Computed values

gaseous GeH2(SMe2)⁻, doublet, in loosely held pieces, anion of: (dimethyl sulfide)dihydridogermanium by ωB97X-D3(BJ) -> zero-point vibrational energy (ZPVE) 2.394 eV
gas-phase reaction Sb(OMe)3 → SbH(OMe)2 + HCHO by r²SCAN-D4//PBE0-D3(BJ) (remark: not checked against measurements) -> heat of reaction at 298 K (ΔH, negative if exothermic) 149.2 kJ mol⁻¹
adsorbate-free CoSi$_{2}$(111) cut to expose an intact Si-Co-Si sandwich layer, O atom (bonded to Mo, and to Si and Co of the surface; one of 2 alike) of intact adsorbed MoO2Cl2, surface coverage 0.91 nm⁻² by r²SCAN on r²SCAN+rVV10 geometries (remark: partly dissociated, with a bond stretched by over 18%) -> O Bader charge (ground state) -1.31 e, atoms-in-molecules (AIM) charge on O with the core vacancy present and its charge counted -0.86 e, ΔN$_{Bader}$ of the adsorbate (core-hole state minus ground state, overestimates charge transfer) 0.69
gaseous GeH3(SiH3), name: (silyl)germane by r²SCAN-D4//ωB97X-D3(BJ) (remark: this method's mean absolute error is over its lab check's limit) -> ionization energy without geometry relaxation 10.32 eV
gaseous ReMe3, name: trimethylrhenium by ωB97M-V without VV10//ωB97X-D3(BJ) -> dipole moment 0.22 D
HfCp2Cl2 adsorbed on amorphous SiO2 with 4.1 F per nm², not dissociated, surface concentration 0.69E14 cm-2 by r²SCAN+rVV10 (remark: one small patch, and a learned potential made the glass; the surface is metastable, as it has a lower form) -> deformation energy of the surface 0.04 eV, E(adsorbate in adsorbed geometry) − E(relaxed free adsorbate) 0.01 eV, interaction energy (E$_{int}$) of the distorted fragments, adsorbate and surface -0.79 eV, change in nonlocal dispersion energy on adsorption -0.58 eV
α-aluminium oxide, carbon–vacancy defect pair (CAl–VO), q = +1 by r²SCAN -> Q_O (Bader, single atom at r = 3.2 Å from the defect centre) -1.68 e, O Bader charge averaged over 2 atoms located 3.3 Å from the center of the defect -1.65 e
interstitial H in amorphous In-Ga-Sn-Zn oxide (In:Ga:Sn:Zn = 2:1:1:2), q = -1, H bound to Zn (1.58 Å), In (1.93 Å) and In (2.37 Å), with its nearest O at 2.38 Å by r²SCAN (remark: a learned potential made the glass; this method's wavenumbers just missed their lab check) -> highest H vibrational frequency in the harmonic approximation 1915 cm⁻¹, Q$_{B}$(H) -0.47 e
NEt3 adsorbed on bare β-Mo2N(001), not dissociated, surface concentration 0.69E14 cm-2 by r²SCAN+rVV10 (remark: the surface is metastable, as it has a lower form) -> d$_{min}$(N_ads-Mo_surf) 2.42 Å, largest Δd(C-N) on adsorption 0.039 Å, largest Δd(C-H) on adsorption 0.022 Å
otherwise Br-covered Si(001)-2×1, reaction BH3(g) → BH2* + H* (dissociative adsorption) at the two atoms of one dimer (bare Si and bare Si), 2.36 nm² cell by HSE06-D3(BJ)//r²SCAN+rVV10 (remark: not checked against measurements) -> reaction energy from separated reactants to product -2.28 eV
[TiO(C$_{6}$H$_{4}$O$_{2}$)(OH)$_{2}$]²⁻ anion in water, distorted square pyramidal, singlet, ligand bound by 2 phenolic O; ligand, in any protonation state: catecholate by B3LYP-D4/C-PCM with no outer waters -> highest harmonic vibrational frequency 3819 cm⁻¹
gas-phase dissociation Ti(NEt2)2 → Ti(NEt2) + NEt2 by ωB97M-V//ωB97X-D3(BJ) (remark: not checked against measurements; a ground state's spin is unsure) -> BDE at 0 K 3.47 eV
neutral O atom interacting with a neutral La atom in vacuum, b = 0 trajectory on the lowest electronic state found, as a function of relative translational energy by scalar-relativistic CCSD(T) (remark: not checked against measurements) -> distance of closest approach at 1 eV 1.353 Å, distance of closest approach at 3 eV 1.321 Å, distance of closest approach at 10 eV 1.237 Å, distance of closest approach at 30 eV 1.105 Å, distance of closest approach at 100 eV 0.913 Å, distance of closest approach at 300 eV 0.701 Å
gaseous Si(NEt2)(OMe)3, name: (diethylamino)trimethoxysilane by ωB97X-D3(BJ) -> zero-point vibrational energy (ZPVE) 7.367 eV
migration of the cyclo[CCHCHCHCH] ligand from Ir(cyclo[CCHCHCHCH])(cod)* onto the Ir(111) surface, leaving Ir(cod)*, cod: 1,5-cyclooctadiene by RPBE//rev-vdW-DF2 (remark: this method puts whole depositions too far uphill) -> reaction energy with each species adsorbed separately 0.31 eV
a-InGaZnO$_{4}$, O vacancy (charge +1; the missing O was bonded to 2 Ga and 1 Zn; nearest metals Ga at 1.7 Å, Zn at 1.9 Å, In at 2.8 Å, Ga at 2.8 Å and In at 3.4 Å) by LAK on r²SCAN geometries (remark: not checked against measurements; a learned potential made the glass; this form is never the stable one in HSE06) -> standard deviation σ of the entire In, Ga and H hyperfine pattern in ESR 61.8 mT, rms width of the whole ESR spectrum from In, Ga and H hyperfine coupling with the dominant nucleus omitted 15.6 mT, effective fraction of the ~170-atom cell over which the spin is delocalised (participation ratio) 0.045
La$_{2}$IrIn$_{8}$ [P4/mmm, No. 123], structure optimized with r2SCAN by r²SCAN + Boltzmann transport with a constant relaxation time (remark: this method missed its lab check on Hall coefficients for a constant mean free path; so anisotropic that a polycrystal's value can lie far from the mean) -> ordinary R$_{H}$ at 295 K (H ∥ a, low-field limit, negative if electron-like) -2.53 ×10⁻¹⁰ m³/C, ordinary Hall coefficient R$_{0}$ in the low-field limit (T = 295 K, H ∥ c, negative for electrons) -4.65 ×10⁻¹⁰ m³/C, ordinary Hall coefficient R$_{0}$ in the weak-field limit at 295 K, averaged over directions (negative for electron-like carriers) -3.24 ×10⁻¹⁰ m³/C
gaseous Cu(hfac)(vtms), name: (hexafluoroacetylacetonato)(vinyltrimethylsilane)copper by binary-encounter-Bethe (BEB) theory on Hartree-Fock orbitals with an ωB97M-V threshold (remark: not checked against measurements; its ionization threshold is unsure; Hartree-Fock's electronic state may differ from DFT's) -> maximum total ionisation cross section by electron impact 32.1 Å², electron energy at the peak of the ionisation cross section 100 eV
NMe3 adsorbed on 4H-SiC(0001), with one OH on each top Si atom, not dissociated, surface concentration 1.02E14 cm-2 by RPBE-D3//r²SCAN+rVV10 (remark: not checked against measurements; an idealized termination) -> E$_{ad}$ (negative values indicate attraction to the surface) -0.52 eV
amorphous Ta$_{2}$O$_{5}$ surface bearing 4.7 OH groups per nm², reaction O-H* + Ru(EtCp)2 → O-Ru(EtCp)* + EtCpH (Ru(EtCp)2 = bis(ethylcyclopentadienyl)ruthenium) at a full inhibitor layer of bis(dimethylamino)dimethylsilane (bound by SiMe2(NMe2)2 + H* → SiC4H12N* + C2H7N; 3.1 per nm²), at a gas pressure of 10 Pa, in a 1.27 nm² simulation cell by transition-state theory on r²SCAN+rVV10 (remark: not checked against measurements; from a constrained structure, not a true saddle; one patch of a glass that a learned potential made; the slab has a lower form; with estimated vibrations) -> log₁₀ of the Arrhenius prefactor for the surface reaction starting from the adsorbed state, in s⁻¹, at 250 °C 12.0, log10 of the rate constant from the adsorbed state in s⁻¹ at 250 °C -48.5
neutral Co atom interacting with a neutral Sb atom in vacuum, lowest electronic state obtained, classical binary collision, repulsive part of the potential only, energy in the centre-of-mass frame by scalar-relativistic PBE0 (remark: not checked against measurements) -> momentum-transfer cross section at 100 eV 4.38 Å², momentum-transfer cross section at 300 eV 2.78 Å², momentum-transfer cross section at 1000 eV 1.49 Å², momentum-transfer cross section at 3000 eV 0.794 Å²
the gas-phase dissociative electron attachment e⁻ + CoCl2(NH3) → CoCl(NH3) + Cl⁻ by B2GP-PLYP-D3(BJ)//ωB97X-D3(BJ) (remark: not checked against measurements; spin-contaminated) -> minimum energy thermochemically required for the reaction at 0 K -0.08 eV
[WO$_{2}$(C$_{3}$H$_{3}$O$_{4}$)(OH)(H$_{2}$O)] (solvent: water), distorted octahedral, singlet, ligand bound by 2 carboxyl O, protonated at carboxyl O; ligand, in any protonation state: malonate by B3LYP-D4/C-PCM with no outer waters -> highest harmonic vibrational frequency 3815 cm⁻¹
amorphous Ga2O3, O atom (bonded to 4 Ga at 1.95 to 2.22 Å), defect-free, quenched sample 3 by HSE06 on r²SCAN geometries (remark: such values missed their lab check; a learned potential made the glass) -> ¹⁷O quadrupolar coupling constant C_Q 4.55 MHz
zircon-type hafnium(IV) silicate, germanium-on-hafnium substitution (GeHf), most favourable atomic arrangement for each defect charge by HSE06 (remark: the supercell may bias an open shell's anisotropy; not checked against measurements) -> lowest principal value of the elastic dipole tensor for q = +1, E$_{F}$ = E$_{VBM}$ (positive = expansive) -16.3 eV, intermediate principal component of the defect elastic dipole in charge state +1, Fermi energy at the valence-band maximum, positive for a defect that expands the host -12.1 eV, P$_{max}$(q = +1, E$_{F}$ = E$_{VBM}$), largest eigenvalue of the elastic dipole tensor (positive = expansion) 2.1 eV
gaseous SbFCl⁻, singlet, anion of: chlorofluoroantimony by r²SCAN-D4//ωB97X-D3(BJ) (remark: a ground state's spin is unsure) -> ΔE$_{elec}$(triplet − singlet) -0.03 eV
the gas-phase ligand exchange TaF5 + BCl3 → TaClF4 + BCl2F by transition-state theory with Eckart tunneling on PBE0-D3(BJ)//ωB97X-D3(BJ) (remark: not checked against measurements; overstated, as the saddle lies below the reactants) -> log10 of the high-pressure-limit rate constant (cm³ molecule⁻¹ s⁻¹) at 100 °C -11.9, log10 of the high-pressure-limit rate constant (cm³ molecule⁻¹ s⁻¹) at 200 °C -12.5, log10 of the high-pressure-limit rate constant (cm³ molecule⁻¹ s⁻¹) at 300 °C -12.8, log10 of the high-pressure-limit rate constant (cm³ molecule⁻¹ s⁻¹) at 400 °C -13.0
bare Cu(111) versus amorphous SiO2 with 4.1 OH per nm², initial uptake of tetrakis(tert-butoxo)hafnium after the inhibitor bis(dimethylamino)dimethylsilane (100 Pa; a layer with a one-molecule gap in each cell wherever it stays), precursor at 10 Pa by transition-state theory on r²SCAN+rVV10 (no better than guessing on published processes) (remark: this method missed its lab check on sticking probabilities; first steps on ideal surfaces, not a film's selectivity; one patch of a glass that a learned potential made; the limits are for a further step that takes 1 s or no time; the slab has a lower form; this approach missed its lab check on selectivity; uptake on SiO2 may be too high) -> lower limit of the common logarithm of the Cu(111)-to-SiO$_{2}$ uptake-rate ratio at 350 °C 1.7, upper estimate of log10 of the uptake rate on Cu(111) relative to SiO$_{2}$ at 350 °C 5.4
Al(C$_{2}$H$_{5}$)$_{3}$I(a) → Al(C$_{2}$H$_{5}$)$_{3}$(a) + I(a) on the Al-terminated (110) face of Al$_{3}$Ti by harmonic transition-state theory on rev-vdW-DF2 (remark: this method missed its lab check on barriers; only an estimate, as no saddle converged; a reactant or product has no intact minimum) -> log10(k$_{f}$/s⁻¹) at 200 °C 9.9, log10(k$_{f}$/s⁻¹) at 300 °C 10.5, log10(k$_{f}$/s⁻¹) at 400 °C 10.9
a C dangling bond (backed by three Si) near the interface of SiO2 on the polar faces of 4H-SiC, 0.8 Å into the 4H-SiC from interface 2, the C face, (000-1), of 4H-SiC against SiO2, total charge +1, reaction: C-H → bare C + H in a nearby bond by HSE06 (remark: one path at one site in one model; the bonds that change differ from those named; this method missed its lab check) -> energy of the transition state relative to the neutral passivated site alone and a hole at the valence edge of 4H-SiC 3.19 eV, energy of the final state relative to the neutral passivated site alone and a hole at the valence edge of 4H-SiC 2.16 eV
amorphous In-Ga-Zn oxide (In:Ga:Zn = 1:3:2), Zn atom (bonded to 5 O at 1.95 to 2.32 Å), defect-free, quenched sample 4 by r²SCAN with semicore states (remark: such values missed their lab check; a learned potential made the glass) -> C_Q(⁶⁷Zn) 22.9 MHz
an O vacancy near the interface of amorphous SiO2 on amorphous InGaZnO4, 1.2 Å into the amorphous InGaZnO4 from interface 2, at a site bonded to 3 In by HISS (remark: one site in one model; a metastable level in HSE06; the glass itself may hold the carrier; not converged with the cell's size; an unsure charge correction; the same calculation in HSE06 missed its lab check) -> -1/-2 CTL referenced to the VBM of amorphous InGaZnO$_{4}$ 3.24 eV